{"compound": "sursassite (Mn2Al3Si3O11(OH)3)", "method": "LAK", "polycrystalline shear modulus G [GPa]": 84.0, "isotropic Young's modulus [GPa]": 211, "orientation-averaged Poisson's ratio": 0.257, "C11 [GPa]": 234, "C12 [GPa]": 92.2, "C13 [GPa]": 89.4}